Simulation summary

r2SCAN+rVV10 predicts that rhombohedral Sb$_3$Te [R$\bar{3}$m, no. 166] has an absorption of a small sphere in water (400 to 700 nm) of 3.8 μm²/μm³ and an absorption of a small sphere in water (700 to 1350 nm) of 0.81 μm²/μm³.
DFT (r2SCAN) predicts that tetragonal intermetallic CaY$_3$Mg$_4$ [P4/mmm, no. 123] has an absorption of a small sphere in water (400 to 700 nm) of 23 μm²/μm³ and an absorption of a small sphere in water (700 to 1350 nm) of 8.2 μm²/μm³.
DFT (r2SCAN) predicts that LaCo3 [R-3m] has an absorption of a small sphere in water (400 to 700 nm) of 12 μm²/μm³ and an absorption of a small sphere in water (700 to 1350 nm) of 5.2 μm²/μm³.
DFT (r2SCAN) predicts that cubic intermetallic WMnRuGa [F$\bar{4}$3m, no. 216] has an absorption of a small sphere in water (400 to 700 nm) of 4.9 μm²/μm³ and an absorption of a small sphere in water (700 to 1350 nm) of 0.96 μm²/μm³.
DFT (r2SCAN) gives tetragonal intermetallic NbCu$_2$Zn [P4/mmm, no. 123] an absorption of a small sphere in water (400 to 700 nm) of 18 μm²/μm³ and an absorption of a small sphere in water (700 to 1350 nm) of 4.1 μm²/μm³.
DFT (r2SCAN) gives NiPd6Cu [P4/mmm] an absorption of a small sphere in water (400 to 700 nm) of 16 μm²/μm³ and an absorption of a small sphere in water (700 to 1350 nm) of 3.1 μm²/μm³.
DFT (r2SCAN) predicts that cubic intermetallic ScMgPtZn [F$\bar{4}$3m, no. 216] has an absorption of a small sphere in water (400 to 700 nm) of 27 μm²/μm³ and an absorption of a small sphere in water (700 to 1350 nm) of 4.0 μm²/μm³.
DFT (r2SCAN) predicts that ScRhPdSn [F-43m] has an absorption of a small sphere in water (400 to 700 nm) of 15 μm²/μm³ and an absorption of a small sphere in water (700 to 1350 nm) of 8.9 μm²/μm³.
DFT (r2SCAN) gives orthorhombic intermetallic YMg$_4$Cu [Pmma, no. 51] an absorption of a small sphere in water (400 to 700 nm) of 18 μm²/μm³ and an absorption of a small sphere in water (700 to 1350 nm) of 3.4 μm²/μm³.
DFT (r2SCAN) predicts that Mg2Pd3Sn [Cmmm] has an absorption of a small sphere in water (400 to 700 nm) of 30 μm²/μm³ and an absorption of a small sphere in water (700 to 1350 nm) of 3.3 μm²/μm³.
DFT (r2SCAN) gives Sc5Zr4N10 [C2/m] an absorption of a small sphere in water (400 to 700 nm) of 7.4 μm²/μm³ and an absorption of a small sphere in water (700 to 1350 nm) of 8.9 μm²/μm³.
DFT (r2SCAN) gives rhombohedral intermetallic CaLa$_2$Pt [R3m, no. 160] an absorption of a small sphere in water (400 to 700 nm) of 38 μm²/μm³ and an absorption of a small sphere in water (700 to 1350 nm) of 6.7 μm²/μm³.
DFT (r2SCAN) predicts that hexagonal Ti$_5$Pt$_3$O (titanium platinum oxide) [P6$_3$/mcm, no. 193] has an absorption of a small sphere in water (400 to 700 nm) of 11 μm²/μm³ and an absorption of a small sphere in water (700 to 1350 nm) of 4.5 μm²/μm³.
DFT (r2SCAN) predicts that zinc-blende Sn$_{0.5}$Ge$_{0.5}$ has an absorption of a small sphere in water (400 to 700 nm) of 8.7 μm²/μm³ and an absorption of a small sphere in water (700 to 1350 nm) of 2.2 μm²/μm³.
DFT (r2SCAN) gives monoclinic Pd$_8$AlGe$_2$ (palladium aluminum germanide) [C2/m, no. 12] an absorption of a small sphere in water (400 to 700 nm) of 19 μm²/μm³ and an absorption of a small sphere in water (700 to 1350 nm) of 5.9 μm²/μm³.
DFT (r2SCAN) predicts that hexagonal Ca$_2$AgZn$_2$P$_3$ (calcium silver zinc phosphide) [P6$_3$/mmc, no. 194] has an absorption of a small sphere in water (400 to 700 nm) of 4.1 μm²/μm³ and an absorption of a small sphere in water (700 to 1350 nm) of 0.43 μm²/μm³.